First-principles data

HSE06 + spin-orbit coupling predicts that an In₀.₇₅Ga₀.₂₅As₀.₅₆₂₅P₀.₄₃₇₅/InAlAs (In fraction 0.25) heterostructure, strained to InP (001) has an electron barrier from the first layer into the second of 0.717 eV, a hole barrier from the first layer into the second of 0.143 eV, a calculated first layer's gap of 0.894 eV and a calculated second layer's gap of 1.75 eV.

r²SCAN+rVV10 gives SnO₂ (100) [P4₂/mnm]/K₂S₃ (110) [Cmc2₁] a work of separation of 0.570 J/m², a shortest distance across of 2.49 Å and an interface dipole of 2.26 eV.

r²SCAN+rVV10 predicts that I4/mcm FeSn2(110) on P-31m SrSb2O6(11-20) (remark: this method failed a lab check: work of separation) has a work of separation of 1.82 J/m².

r²SCAN with HSE06 band edges predicts that a Gd₃Si₅/In₂AsP (110) stack (remark: this method failed a lab check: a barrier's change between two contacts on one III–V crystal; this method failed a lab check: a barrier's change between two nitrides or other such compounds on Si or Ge; 4f levels left out) has an electron barrier of -0.0925 eV and a hole barrier of 0.843 eV.